Calculations on CaB2C6 (space group Fmm2) with r²SCAN+rVV10 yield a net moment of 0.00 μB/atom.